HfVCN (R3m) by DFT-PBEsol -> formation energy -1.15 eV per atom
Al2Te3 (Cc) by PET-OMat-S+D3(BJ) (machine-learned potential) -> formation energy -0.36 eV per atom [experimental value: Al2Te3 (phase not stated): formation enthalpy = -78 kcal/mol (298 K, combustion microbomb calorimetry)]
GeCO4 (Cc) by DFT-PBE (remark: doubtful: it includes the strain energy of another functional's geometry) -> formation energy -1.21 eV per atom
Cs3Na2Cl5 (P4/mmm) by DFT (LDA) (remark: doubtful: it includes the strain energy of another functional's geometry) -> formation energy -1.95 eV per atom
AgCu2Br3 (Cmcm) by AM05 (remark: doubtful: it relaxed to a cell whose proportions differ from the given one's by over 8%) -> formation energy -0.21 eV per atom
h-MgO (P6_3/mmc) by DFT (LDA) -> formation energy -2.98 eV per atom [experimental value: MgO (periclase, Fm-3m): formation enthalpy = -143.84 kcal/mol]
rock-salt SnAs by DFT-PBE -> formation energy -0.06 eV per atom
Ni7Al2Pb2 (P-6m2) by AM05 -> formation energy -0.04 eV per atom
ZrSn2S6 (P-3m1) by rev-vdW-DF2 -> formation energy -0.91 eV per atom
GeBiGaSe4 (I-4m2) by WC -> formation energy -0.23 eV per atom
rhombohedral perovskite LaAlO3 by AM05 -> formation energy -3.35 eV per atom [experimental value: formation enthalpy = -1801.6 kJ/mol (perovskite, 298 K)]
ordered Zr0.5Ti0.5O2 (Pmc2_1) by WC (remark: doubtful: it includes the strain energy of another functional's geometry) -> formation energy -3.36 eV per atom [experimental value: ZrTiO4 (Pbcn): formation enthalpy = -2024.1 kJ/mol (298 K)]
LiF by DFT (r2SCAN) -> formation energy -3.23 eV per atom [experimental value: formation enthalpy = -617 kJ/mol, or -3.2 eV/atom (298 K)]
LaTaO4 (R-3m) by DFT-PBE -> formation energy -3.06 eV per atom
HfZr2SiO8 (C222) by DFT (r2SCAN) -> formation energy -3.46 eV per atom
AsTe (P6_3/mmc), started as wurtzite by DFT-PBEsol -> formation energy 0.29 eV per atom
Co3Ni4Ge4 (P3m1) by AM05 (remark: doubtful: it includes the strain energy of another functional's geometry) -> formation energy -0.27 eV per atom
CuInPI (I2_12_12_1) by DFT-PBE (remark: doubtful: it includes the strain energy of another functional's geometry) -> formation energy -0.18 eV per atom
Zn2Ta2O7 (C2/m) by DFT-PBE -> formation energy -2.25 eV per atom
FeMn2Pt (Pmmm) by DFT-PBE (remark: not the ground state; doubtful: it includes the strain energy of another functional's geometry) -> formation energy -0.02 eV per atom
ordered HTa0.5Nb0.5O3 (C2/c) by MACE-MPA-0 (machine-learned potential) -> formation energy -2.33 eV per atom
Al3As2Sb (P2/m) by DFT-PBEsol -> formation energy -0.11 eV per atom
ordered In0.125Al0.875N (P4/mmm) by PET-OMat-S (machine-learned potential) -> formation energy -0.99 eV per atom
Hf2Au3In3 (Amm2) by DFT (r2SCAN) (remark: doubtful: it includes the strain energy of another functional's geometry) -> formation energy -0.27 eV per atom